- c-silicon, antimony–vacancy pair (VSi–SbSi), charge -2, spin 1/2, about D3d symmetry, nucleus: Si with 4 Si at 2.36 to 2.37 Å, 6.06 Å from the atom with the most spin, mean of 6 alike: DD-PBE0 on HSE06 geometries (remark: probably depends on the cell's size; sensitive to the k-mesh; the isotropic part lacks core polarization) isotropic part of the ²⁹Si hyperfine tensor -8.12 MHz, ²⁹Si anisotropic HFCC A_aniso (A∥ = A_iso + 2A_aniso) -0.90 MHz